Simulation summary

compound  case  functional  remark  harmonic band position averaged over modes with intensities as weights [1/cm]
α-cristobalite SiO2(101) surface with 4.9 single silanol groups per nm²  band of the umbrella of CH3 bonded to N (2 modes per cell) at the reacting site after the step O-HfCl3* + Me2NNH2 → O-HfCl2(NHNMe2)* + HCl (earlier: HfCl4 binds at O-H and loses Cl as HCl), cell area 1.6 nm²  PBEsol  such values missed their lab check in r2SCAN+rVV10; the product may have lower forms  1365